First-principles data

With rev-vdW-DF2, we obtain for a two-dimensional structure of ScGe2SbSe5 (space group P3m1) (1L) a CBM effective mass of 0.68 m0.
With GGA-PBEsol, we obtain for calcite-type zinc carbonate a CBM effective mass of 0.68 m0.
Calculations on Zn2CdO3 (space group Cmc21) with GGA-PBE (remark: doubtful: the gap is so narrow that the bands may be inverted) yield a CBM effective mass of 0.06 m0.
Calculations on Al5InP3As3 (space group Cm) with GGA-PBEsol (remark: doubtful) yield a CBM effective mass of 0.32 m0.
Calculations on VScSr2O6 (space group I4/m) with LAK (remark: doubtful) yield a CBM effective mass of 1.08 m0.
With GGA-PBE, we obtain for YInSc2Ga2N6 (space group C2) a CBM effective mass of 0.21 m0.
With GGA-PBE, we obtain for ordered Mg0.2Zn0.8S (space group I-4) a CBM effective mass of 0.20 m0.
With GGA-PBEsol, we obtain for half-Heusler PtScSb (space group F-43m) a CBM effective mass of 1.14 m0.
With PBE+D3(BJ), we obtain for a two-dimensional structure of ordered InSe0.5S0.5 (space group R3m) (3-layer stack) a CBM effective mass of 0.17 m0.
Calculations on Ge3Si3P4As2 (space group Cm) with LDA yield a CBM effective mass of 0.30 m0.
Calculations on SnGe2O6 (space group C2) with GGA-PBE yield a CBM effective mass of 0.41 m0.
With rev-vdW-DF2, we obtain for 1T-SnSSe a CBM effective mass of 0.32 m0.